{"formula": "ZnSiN₂ (zinc silicon nitride)", "sg": "No. 156", "case": "under biaxial strain of -2% in the (0001) plane", "xc": "PBEsol on HSE06 bands+SOC", "isotropically averaged electron mobility μe at room temperature [cm²/Vs]": 459.8, "300 K electron mobility averaged within the strain plane [cm²/Vs]": 457.4, "μe,⊥(300 K) along the strain-plane normal [cm²/Vs]": 464.7, "orientation-averaged mobility of holes at room temperature [cm²/Vs]": 28.21, "average hole mobility in the strained plane at room temperature [cm²/Vs]": 37.06, "hole mobility μh normal to the plane of strain at room temperature [cm²/Vs]": 10.51}
{"formula": "B₂NP", "sg": "No. 156", "case": "+2.4% [11̄00] uniaxial strain", "xc": "PBEsol on HSE06 bands+SOC", "remark": "doubtful", "isotropically averaged electron mobility μe at room temperature [cm²/Vs]": 303.4, "electron mobility μe in the loading direction at room temperature [cm²/Vs]": 191.8, "electron mobility μe at room temperature averaged over directions normal to the stress axis [cm²/Vs]": 359.2}
{"formula": "GaAlN₂ (gallium aluminum nitride)", "sg": "No. 160", "case": "under biaxial strain of -1.6% in the (0001) plane", "xc": "PBEsol on HSE06 bands+SOC", "isotropically averaged electron mobility μe at room temperature [cm²/Vs]": 1113, "300 K electron mobility averaged within the strain plane [cm²/Vs]": 1037, "μe,⊥(300 K) along the strain-plane normal [cm²/Vs]": 1265, "orientation-averaged mobility of holes at room temperature [cm²/Vs]": 59.53, "average hole mobility in the strained plane at room temperature [cm²/Vs]": 82.16, "hole mobility μh normal to the plane of strain at room temperature [cm²/Vs]": 14.27, "measured": "Al0.5Ga0.5N (alloy, P63mc): electron mobility 74 cm²/(V s) (film, 4.4e+18 carriers per cm³, n-type, Si-In co-doped); Al0.5Ga0.5N (alloy, wurtzite, P63mc): hole mobility 2.7 cm²/(V s) (film, 2.2e+17 carriers per cm³, p-type, Mg-doped, on AlN/sapphire template)"}
{"formula": "zinc-blende boron phosphide", "sg": "No. 216", "xc": "PBEsol on HSE06 bands+SOC", "isotropically averaged electron mobility μe at room temperature [cm²/Vs]": 1386, "orientation-averaged mobility of holes at room temperature [cm²/Vs]": 1017, "measured": "electron mobility 40 cm²/(V s) (300 K), hole mobility 500 cm²/(V s) (adamantine, 300 K, Hall mobility)"}
{"formula": "wurtzite ZnO", "sg": "P63mc", "xc": "PBEsol on HSE06 bands+SOC", "isotropically averaged electron mobility μe at room temperature [cm²/Vs]": 316.3, "basal-plane component of the electron mobility tensor at room temperature [cm²/Vs]": 340.7, "electron mobility μe in the c direction at room temperature [cm²/Vs]": 267.5, "300 K electron mobility averaged within the strain plane [cm²/Vs]": 340.7, "μe,⊥(300 K) along the strain-plane normal [cm²/Vs]": 267.5, "measured": "electron mobility 200 cm²/(V s) (zincite, lattice mobility), electron mobility 150 cm²/(V s) (wurtzite, single crystal, in the basal plane, 300 K, Hall mobility), electron mobility 170 cm²/(V s) (wurtzite, single crystal, along c, 300 K, Hall mobility)"}
{"formula": "InP (indium phosphide)", "case": "-1.5% [001] uniaxial strain", "xc": "PBEsol on HSE06 bands+SOC", "isotropically averaged electron mobility μe at room temperature [cm²/Vs]": 3685, "electron mobility μe in the loading direction at room temperature [cm²/Vs]": 3751, "electron mobility μe at room temperature averaged over directions normal to the stress axis [cm²/Vs]": 3651, "orientation-averaged mobility of holes at room temperature [cm²/Vs]": 258.9, "μh along the stress axis at room temperature [cm²/Vs]": 341.9, "mean hole mobility transverse to the applied stress at room temperature [cm²/Vs]": 217.3, "measured": "unstrained InP (cubic, F-43m): electron mobility 4600 cm²/(V s) (300 K), hole mobility 150 cm²/(V s) (300 K)"}
{"formula": "BN", "sg": "F-43m", "case": "-3% biaxial strain in the (001) plane", "xc": "PBEsol on HSE06 bands+SOC", "isotropically averaged electron mobility μe at room temperature [cm²/Vs]": 1683, "300 K electron mobility averaged within the strain plane [cm²/Vs]": 1419, "μe,⊥(300 K) along the strain-plane normal [cm²/Vs]": 2211, "orientation-averaged mobility of holes at room temperature [cm²/Vs]": 720.8, "average hole mobility in the strained plane at room temperature [cm²/Vs]": 661.2, "hole mobility μh normal to the plane of strain at room temperature [cm²/Vs]": 840.1, "measured": "BN (cubic, F-43m): hole mobility 500 cm²/(V s) (300 K, p-type, acceptor concentration 5e18 cm-3); unstrained BN (cubic, F-43m): electron mobility 200 cm²/(V s) (300 K)"}
{"formula": "HfSiC₂", "sg": "No. 156", "case": "-0.8% [11̄00] uniaxial strain", "xc": "PBEsol on HSE06 bands+SOC", "remark": "doubtful", "isotropically averaged electron mobility μe at room temperature [cm²/Vs]": 567.8, "electron mobility μe in the loading direction at room temperature [cm²/Vs]": 795.3, "electron mobility μe at room temperature averaged over directions normal to the stress axis [cm²/Vs]": 454.1}
{"formula": "GaN (gallium nitride)", "case": "under biaxial strain of -0.75% in the (0001) plane", "xc": "PBEsol on HSE06 bands+SOC", "isotropically averaged electron mobility μe at room temperature [cm²/Vs]": 1595, "300 K electron mobility averaged within the strain plane [cm²/Vs]": 1629, "μe,⊥(300 K) along the strain-plane normal [cm²/Vs]": 1529, "orientation-averaged mobility of holes at room temperature [cm²/Vs]": 68.32, "average hole mobility in the strained plane at room temperature [cm²/Vs]": 78.89, "hole mobility μh normal to the plane of strain at room temperature [cm²/Vs]": 47.16, "measured": "unstrained GaN (P63mc): electron mobility 900 cm²/(V s) (bulk material); unstrained GaN (hexagonal, P63mc): hole mobility 10 cm²/(V s) (300 K)"}
{"formula": "CsAu (cesium auride)", "sg": "No. 221", "xc": "PBEsol on HSE06 bands+SOC", "isotropically averaged electron mobility μe at room temperature [cm²/Vs]": 163.0, "300 K electron mobility averaged within the strain plane [cm²/Vs]": 163.0, "μe,⊥(300 K) along the strain-plane normal [cm²/Vs]": 163.0, "orientation-averaged mobility of holes at room temperature [cm²/Vs]": 377.6, "average hole mobility in the strained plane at room temperature [cm²/Vs]": 377.6, "hole mobility μh normal to the plane of strain at room temperature [cm²/Vs]": 377.6}
{"formula": "KMgH3", "sg": "Pm-3m", "case": "-1.5% uniaxial strain along [111]", "xc": "PBEsol on HSE06 bands+SOC", "isotropically averaged electron mobility μe at room temperature [cm²/Vs]": 956.1, "electron mobility μe in the loading direction at room temperature [cm²/Vs]": 994.7, "electron mobility μe at room temperature averaged over directions normal to the stress axis [cm²/Vs]": 936.9, "orientation-averaged mobility of holes at room temperature [cm²/Vs]": 211.7, "μh along the stress axis at room temperature [cm²/Vs]": 218.8, "mean hole mobility transverse to the applied stress at room temperature [cm²/Vs]": 208.1}
{"formula": "AlBN₂", "sg": "No. 160", "xc": "PBEsol on HSE06 bands+SOC", "isotropically averaged electron mobility μe at room temperature [cm²/Vs]": 267.3, "basal-plane component of the electron mobility tensor at room temperature [cm²/Vs]": 217.7, "electron mobility μe in the c direction at room temperature [cm²/Vs]": 366.4, "300 K electron mobility averaged within the strain plane [cm²/Vs]": 292.1, "μe,⊥(300 K) along the strain-plane normal [cm²/Vs]": 217.7, "orientation-averaged mobility of holes at room temperature [cm²/Vs]": 38.91}
{"formula": "GaBP₂", "sg": "No. 156", "case": "under biaxial strain of +2% in the (0001) plane", "xc": "PBEsol on HSE06 bands+SOC", "isotropically averaged electron mobility μe at room temperature [cm²/Vs]": 210.8, "300 K electron mobility averaged within the strain plane [cm²/Vs]": 230.0, "μe,⊥(300 K) along the strain-plane normal [cm²/Vs]": 172.6, "orientation-averaged mobility of holes at room temperature [cm²/Vs]": 508.5, "average hole mobility in the strained plane at room temperature [cm²/Vs]": 582.8, "hole mobility μh normal to the plane of strain at room temperature [cm²/Vs]": 360.1}
{"formula": "B2AsSb", "sg": "P-4m2", "case": "+1.2% biaxial strain in the (001) plane", "xc": "PBEsol on HSE06 bands+SOC", "remark": "doubtful", "isotropically averaged electron mobility μe at room temperature [cm²/Vs]": 1067, "300 K electron mobility averaged within the strain plane [cm²/Vs]": 1497, "μe,⊥(300 K) along the strain-plane normal [cm²/Vs]": 207.6}
{"formula": "antifluorite magnesium silicide", "case": "+3% [001] uniaxial strain", "xc": "PBEsol on HSE06 bands+SOC", "isotropically averaged electron mobility μe at room temperature [cm²/Vs]": 445.3, "electron mobility μe in the loading direction at room temperature [cm²/Vs]": 517.5, "electron mobility μe at room temperature averaged over directions normal to the stress axis [cm²/Vs]": 409.2, "orientation-averaged mobility of holes at room temperature [cm²/Vs]": 215.2, "μh along the stress axis at room temperature [cm²/Vs]": 189.3, "mean hole mobility transverse to the applied stress at room temperature [cm²/Vs]": 228.2, "measured": "unstrained Mg2Si (Fm-3m): electron mobility 400 cm²/(V s) (298 K); unstrained Mg2Si (antifluorite, Fm-3m): hole mobility 70 cm²/(V s) (298 K)"}
{"formula": "niningerite (magnesium sulfide)", "case": "+1.5% [110] uniaxial strain", "xc": "PBEsol on HSE06 bands+SOC", "isotropically averaged electron mobility μe at room temperature [cm²/Vs]": 133.9, "electron mobility μe in the loading direction at room temperature [cm²/Vs]": 158.8, "electron mobility μe at room temperature averaged over directions normal to the stress axis [cm²/Vs]": 121.5, "orientation-averaged mobility of holes at room temperature [cm²/Vs]": 27.30, "μh along the stress axis at room temperature [cm²/Vs]": 6.085, "mean hole mobility transverse to the applied stress at room temperature [cm²/Vs]": 37.90}
{"formula": "zinc-blende AlP", "sg": "F-43m", "case": "at 4 GPa", "xc": "PBEsol on HSE06 bands+SOC", "isotropically averaged electron mobility μe at room temperature [cm²/Vs]": 589.8, "orientation-averaged mobility of holes at room temperature [cm²/Vs]": 99.87, "measured": "AlP (zincblende, F-43m) at ambient pressure: electron mobility 80 cm²/(V s) (300 K, high-purity)"}
{"formula": "ScGaAl₂N₄ (scandium gallium aluminum nitride)", "sg": "No. 111", "case": "under biaxial strain of +2.4% in the (001) plane", "xc": "PBEsol on HSE06 bands+SOC", "isotropically averaged electron mobility μe at room temperature [cm²/Vs]": 793.3, "300 K electron mobility averaged within the strain plane [cm²/Vs]": 763.6, "μe,⊥(300 K) along the strain-plane normal [cm²/Vs]": 852.6}
{"formula": "InGaN₂ (indium gallium nitride)", "sg": "No. 156", "case": "under biaxial strain of +2.4% in the (0001) plane", "xc": "PBEsol on HSE06 bands+SOC", "isotropically averaged electron mobility μe at room temperature [cm²/Vs]": 1751, "300 K electron mobility averaged within the strain plane [cm²/Vs]": 1737, "μe,⊥(300 K) along the strain-plane normal [cm²/Vs]": 1778, "orientation-averaged mobility of holes at room temperature [cm²/Vs]": 41.16, "average hole mobility in the strained plane at room temperature [cm²/Vs]": 46.77, "hole mobility μh normal to the plane of strain at room temperature [cm²/Vs]": 29.96}
{"formula": "B1 calcium sulfide", "case": "+2% [001] uniaxial strain", "xc": "PBEsol on HSE06 bands+SOC", "isotropically averaged electron mobility μe at room temperature [cm²/Vs]": 74.06, "electron mobility μe in the loading direction at room temperature [cm²/Vs]": 75.42, "electron mobility μe at room temperature averaged over directions normal to the stress axis [cm²/Vs]": 73.38}
{"formula": "Cd₂SSe", "sg": "No. 115", "xc": "PBEsol on HSE06 bands+SOC", "isotropically averaged electron mobility μe at room temperature [cm²/Vs]": 538.9, "basal-plane component of the electron mobility tensor at room temperature [cm²/Vs]": 544.0, "electron mobility μe in the c direction at room temperature [cm²/Vs]": 528.7, "300 K electron mobility averaged within the strain plane [cm²/Vs]": 544.0, "μe,⊥(300 K) along the strain-plane normal [cm²/Vs]": 528.7, "orientation-averaged mobility of holes at room temperature [cm²/Vs]": 42.91}
{"formula": "Mg₃ZnO₄ (magnesium zinc oxide)", "sg": "No. 123", "case": "under biaxial strain of -2.4% in the (001) plane", "xc": "PBEsol on HSE06 bands+SOC", "isotropically averaged electron mobility μe at room temperature [cm²/Vs]": 217.3, "300 K electron mobility averaged within the strain plane [cm²/Vs]": 233.4, "μe,⊥(300 K) along the strain-plane normal [cm²/Vs]": 185.0}
{"formula": "ScInN₂ (scandium indium nitride)", "sg": "No. 160", "case": "under biaxial strain of +0.8% in the (0001) plane", "xc": "PBEsol on HSE06 bands+SOC", "isotropically averaged electron mobility μe at room temperature [cm²/Vs]": 812.3, "300 K electron mobility averaged within the strain plane [cm²/Vs]": 901.2, "μe,⊥(300 K) along the strain-plane normal [cm²/Vs]": 634.3, "orientation-averaged mobility of holes at room temperature [cm²/Vs]": 24.76, "average hole mobility in the strained plane at room temperature [cm²/Vs]": 34.75, "hole mobility μh normal to the plane of strain at room temperature [cm²/Vs]": 4.799}
{"formula": "YAlN₂ (yttrium aluminum nitride)", "sg": "No. 156", "case": "under biaxial strain of +3% in the (0001) plane", "xc": "PBEsol on HSE06 bands+SOC", "isotropically averaged electron mobility μe at room temperature [cm²/Vs]": 306.4, "300 K electron mobility averaged within the strain plane [cm²/Vs]": 351.4, "μe,⊥(300 K) along the strain-plane normal [cm²/Vs]": 216.7}